DFT results

formula & case & method & remark & domain-wall motion barrier without the defect, for the same wall area [eV] \\
\hline
substitutional yttrium at the Hf site in the 180° polarization domain wall lying on (100) in Pca2_1 HfO$_{2}$ & tetragonal mode in phase across the wall, in-register polar layers, -1 charge state, defect position (0, 0, 0) in nonpolar parent cell units, one defect every 51 Å² of wall, non-crossing wall motion (O within its cation tetrahedron) & PBEsol on r²SCAN+rVV10 geometries & not checked against measurements; depends on the cell's width & 0.321 \\